Calculated properties

With HSE12s, we obtain for orthorhombic ordered Ge1.5Si1.5C in No. 25 a volume of 15.7 Å3/atom.

With PET-OMat-S (machine-learned potential), we obtain for hexagonal SrAgSi in No. 194 a compression modulus of 47 GPa.

Calculations on monoclinic RbTl2CO3F in No. 11 with DFT-HSE06 yield a volume of 19.9 Å3/atom.

With DFT (LDA), we obtain for Al5N3As2 in R3m (on the lattice of Ga5N3As2) a density of electronic states g(E) within roughly 0.2 eV on either side of the Fermi level of 0.148 states/eV per atom.

Calculations on monoclinic Mg2Cd2HgSeTe4 in No. 8 (-1% biaxial strain in the (010) plane) with DFT-HSE06 (remark: without LO-TO splitting) yield a highest optical phonon frequency at Γ of 283 1/cm.

With DFT-PBEsol, we obtain for trigonal W3VSi2C6 in No. 156 (at 5 GPa) a volume of 11.4 Å3/atom.

With DFT (LDA), we obtain for rhombohedral Ta2PtTi3 in No. 166 a density of electronic states g(E) within roughly 0.2 eV on either side of the Fermi level of 0.730 states/eV per atom.

Calculations on orthorhombic Na3TaS2Se2 in No. 42 with DFT-PBEsol yield an electron effective mass of 1.48 m_0.

With SevenNet-l3i5 (machine-learned potential), we obtain for rhombohedral Ag3O2 in No. 166 a frequency of the highest optical mode at Γ in the computed cell of 495.2 1/cm.

With PBEsol+U+D4, we obtain for trigonal ordered Zn0.5Hg0.5Se in No. 156 a volume of 25.1 Å3/atom.

Calculations on monoclinic ordered Zr0.5Ti0.5Se2 in No. 10 (-3% uniaxial strain along [010]) with rVV10 yield a lattice parameter a of 6.153 Å, a unit-cell edge length b of 3.596 Å, a length of lattice vector c of 6.464 Å, a theoretical density of 5.282 g/cm³, a ⟨dNN⟩ of 2.618 Å and a minimum first-shell coordination distance d_min of Se of 2.592 Å.

Calculations on hexagonal MgCu3B in No. 194 with DFT-r2SCAN yield a density of electronic states g(E) within roughly 0.2 eV on either side of the Fermi level of 0.192 states/eV per atom.

With HISS, we obtain for tetragonal GeS2 in No. 122 (-1.5% biaxial strain in the (001) plane) (remark: without LO-TO splitting) a highest optical phonon frequency at Γ of 429 1/cm.

With DFT-PBEsol, we obtain for MgYAu2Cd2 in P-3m1 a softest optical mode frequency at q = 0 (negative if unstable) of 51.30 1/cm.

With DFT-PBEsol, we obtain for NaAlSe2 in C2 an electron effective mass of 0.37 m_0.

Calculations on W2TiMoSe8 in Pmm2 (+2.25% shear strain between [010] and [100]) with r2SCAN+rVV10 yield a density of electronic states g(E) within roughly 0.4 eV on either side of the Fermi level of 0.293 states/eV per atom, a strain energy per atom of 0.429 meV per atom and a shear stress τ of 0.286 GPa.

Calculations on tetragonal ordered Na0.5Rb0.5Au in No. 123 with DFT-r2SCAN yield a theoretical density of 7.669 g/cm³, a ⟨dNN⟩ of 3.125 Å, a lattice parameter a of 3.763 Å, a length of lattice vector c of 7.684 Å and a ⟨dNN⟩ (Na site, 14-fold coordination) of 3.362 Å.

Calculations on tetragonal WMo8 in No. 139 (+3.6% biaxial strain in the (100) plane, other dimensions held) with PET-MAD-S 1.6 (machine-learned potential) yield a softest optical mode frequency at q = 0 (negative if unstable) of 92.83 1/cm.

With DFT-r2SCAN, we obtain for trigonal CoBi2O6 in No. 162 (+1.6% uniaxial strain along [0001]) a theoretical density of 8.342 g/cm³.

With DFT-HSE06, we obtain for stannite-type CuMn2InSe4 a magnetization M of 0.00 μB per atom.

Calculations on trigonal SnPbGe2 in No. 156 with DFT-r2SCAN yield a density of electronic states g(E) within roughly 0.4 eV on either side of the Fermi level of 0.099 states/eV per atom.

With r2SCAN+SOC, we obtain for tetragonal ordered W1.5Mo1.5Rh in No. 115 an E_form of 0.15 eV per atom.

With B3LYP+SOC, we obtain for monoclinic In2Ge2O7 in No. 12 (on the lattice of Y2Ge2O7) a computed bandgap energy of 3.31 eV. Measurements on unstrained In2Ge2O7 (C2/m) find a band gap of 4.43 eV.

Calculations on tetragonal Ca4AsSbO in No. 107 with r2SCAN+D3(BJ) yield a volume of 23.8 Å3/atom.

With DFT-r2SCAN, we obtain for rhombohedral Au3TaSSe3 in No. 160 a softest optical mode frequency at q = 0 (negative if unstable) of 23.03 1/cm.

Calculations on hexagonal NbRu3 in No. 194 with r2SCAN+SOC yield an E_form of -0.14 eV per atom.

With PET-OMat-S (machine-learned potential), we obtain for tetragonal ScRhPt2 in No. 123 a Hill shear modulus of 94.90 GPa, a Young's modulus (Voigt–Reuss–Hill average) of 244.8 GPa, a c11 of 279.6 GPa, a c12 of 148.4 GPa, a c13 of 151.1 GPa and a c33 of 287.2 GPa.

Calculations on rhombohedral ordered Si0.3Ge0.7 in No. 160 (-2% biaxial strain in the (0001) plane) with GFN1-xTB (tight binding) yield a volume of 22.9 Å3/atom.

Calculations on orthorhombic Ga3AlSb2As2 in No. 25 with DFT-r2SCAN yield a theoretical density of 5.063 g/cm³, a ⟨dNN⟩ of 2.529 Å, a lattice parameter a of 4.181 Å, a unit-cell edge length b of 4.182 Å, a length of lattice vector c of 11.81 Å and a ⟨dNN⟩ (Sb site, 4-fold coordination) of 2.621 Å.

With DFT-r2SCAN, we obtain for hexagonal AuCuIn2O4 in No. 187 (at 4 GPa) (remark: without LO-TO splitting) a highest optical phonon frequency at Γ of 730 1/cm.

With SCAN, we obtain for Ba3MoO6 in R-3 (remark: doubtful: it includes the strain energy of another functional's geometry) an E_form of -2.83 eV per atom.

With mBJ, we obtain for rhombohedral Zn3In2O6 in No. 160 (+3% biaxial strain in the (0001) plane) a computed bandgap energy of 2.19 eV. Experiment gives unstrained Zn3In2O6 (lamellar, wurtzite-type ZnO slabs interspersed with InO3 lamella, R-3m) a band gap of 2.6 eV.